When a neutral F vacancy (5-fold site) in Rb2CrF5 (space group P4/mmm) (32-atom cell) is calculated with r2SCAN+rVV10, the total magnetic moment per cell is 1 Bohr magnetons and the highest spin magnetic moment among all atomic sites is 3.055 Bohr magnetons.
When an O-on-C substitution in Hf4AuZnC2 (space group P-6m2, no. 187) (sublattice concentration 1/8) is calculated with GGA-PBEsol, the density of states N(E) averaged over approximately EF ± 0.4 eV is 0.571 states/eV per atom.